Computed values

crystal; method; result
Ni2Si(101)/rhombohedral MoS2(0001) interface; r²SCAN+rVV10; "shortest interatomic distance across the interface 2.13 angstrom; interface dipole barrier 0.0571 eV"
NiAl(110)/Ca3AsN(100) interface; r²SCAN+rVV10; "shortest interatomic distance across the interface 1.92 angstrom; interface dipole barrier 2.91 eV"
HoTl(111)/Te4O9(0001) interface; r²SCAN+rVV10; "shortest interatomic distance across the interface 2.13 angstrom; interface dipole barrier -1.01 eV"
Fm-3m CeO2(111) on P-6c2 BaTiSi3O9(0001); r²SCAN+rVV10; "shortest interatomic distance across the interface 1.60 angstrom; interface dipole barrier -0.757 eV"
Ta2C(0001)/WS2(0001) interface; r²SCAN+rVV10; "shortest interatomic distance across the interface 2.51 angstrom; interface dipole barrier 0.353 eV"
Al(111)/PbF2(111) interface; r²SCAN+rVV10; "shortest interatomic distance across the interface 1.78 angstrom; interface dipole barrier 0.461 eV"
MoC(10-11)/SnO(001) interface; r²SCAN+rVV10; "shortest interatomic distance across the interface 2.73 angstrom; interface dipole barrier 0.0730 eV"
Fm-3m Ag(100) on I-42m Cu2HgSiTe4(110), fit 3; r²SCAN+rVV10; "shortest interatomic distance across the interface 2.61 angstrom; interface dipole barrier -0.764 eV"
ErMg(100)/BaSiN2(010) interface; r²SCAN+rVV10; "shortest interatomic distance across the interface 2.48 angstrom; interface dipole barrier 3.47 eV"
hexagonal C(0001)/WS2(0001) interface; r²SCAN+rVV10; "shortest interatomic distance across the interface 3.39 angstrom; interface dipole barrier -0.258 eV"
LuPd(100)/Cu2ZnGeSe4(001) interface; r²SCAN+rVV10; "shortest interatomic distance across the interface 2.63 angstrom; interface dipole barrier -1.31 eV"
P63/mmc V2AlC(0001) on F-43m ZnS(110), fit 3; r²SCAN+rVV10; "shortest interatomic distance across the interface 2.29 angstrom; interface dipole barrier 0.614 eV"
Au(100)/PrN(100) interface; r²SCAN+rVV10; "shortest interatomic distance across the interface 2.18 angstrom; interface dipole barrier 2.26 eV"
P-3m1 CaMg2Sb2(10-11) on Pn-3m SiC2N4(111), fit 2; r²SCAN+rVV10; shortest interatomic distance across the interface 1.99 angstrom
K(100)/SrMoO4(001) interface; r²SCAN+rVV10; "shortest interatomic distance across the interface 2.66 angstrom; interface dipole barrier -1.20 eV"